{"formula": "orthorhombic NdTiTaO6", "sg": "Pna2_1, no. 33", "xc": "r2SCAN", "density [g/cm³]": 7.05, "energy above competing phases [meV/atom]": -17}
{"formula": "cubic LiPdCd2", "sg": "Fm-3m, no. 225", "xc": "PBEsol", "density [g/cm³]": 8.46, "states at Fermi level [per eV per atom]": 0.32}
{"formula": "cubic CuTl2", "sg": "Fm-3m, no. 225", "xc": "r2SCAN", "density [g/cm³]": 11.15, "cohesive energy [eV/atom]": 2.48, "states at Fermi level [per eV per atom]": 0.366}
{"formula": "NH4Br", "sg": "P-43m", "xc": "r2SCAN+D4", "density [g/cm³]": 2.54, "energy above competing phases [meV/atom]": -91, "observed": "NH4Br (solid, Pm-3m): density = 2.429 g/cm³ (298 K, cubic)"}
{"formula": "tetragonal BaCdSbP", "sg": "P4/nmm, no. 129", "xc": "r2SCAN+rVV10", "density [g/cm³]": 5.94, "energy above competing phases [meV/atom]": 35, "cohesive energy [eV/atom]": 3.26, "states at Fermi level [per eV per atom]": 0.08}
{"formula": "tetragonal Sc3Ti2N5", "sg": "I4/mmm, no. 139", "xc": "r2SCAN", "density [g/cm³]": 4.73, "energy above competing phases [meV/atom]": 22, "cohesive energy [eV/atom]": 6.61, "states at Fermi level [per eV per atom]": 0.19}
{"formula": "triclinic K2BaAs4S10", "sg": "P1, no. 1", "xc": "r2SCAN+rVV10", "density [g/cm³]": 2.94, "energy above competing phases [meV/atom]": 112, "cohesive energy [eV/atom]": 3.40}
{"formula": "tetragonal NaMnP", "sg": "P4/nmm, no. 129", "xc": "r2SCAN", "density [g/cm³]": 3.22, "energy above competing phases [meV/atom]": -161, "cohesive energy [eV/atom]": 3.28, "observed": "density = 3.13 g/cm³ (Cu2Sb type, measured density)"}